Calculated properties

Compound	System	Theory	Remark	Result
O/Mo(110) (2×1), 0.5 ML in threefold hollow sites	band of the in-plane vibration of H bonded to three Mo (the lower in wavenumber of 2 such; 2 modes per cell) at the reacting site after the step H2 → H* + H* (H2 dissociates at a bond to H), cell area 1.1 nm²	r2SCAN+rVV10	not checked against measurements; the product may have lower forms	per-cell infrared absorption intensity for light polarized normal to the surface 0.5 km/mol
single Co adatom on the Ru_0.75Cu_0.25 top layer of Ru(0001)	-	r2SCAN+rVV10	the slab's magnetism may be an artefact; the added element's arrangement is assumed	nearest-neighbor Ru distance at the lowest-energy site 2.38 Å; adatom z coordinate at its ground-state site, with the clean surface's topmost atom at z = 0 1.60 Å; q_Bader at the most stable adsorption site 0.18 e; adatom local spin magnetic moment, magnitude, by Hirshfeld analysis at the energetically most favourable site 2.25 Bohr magnetons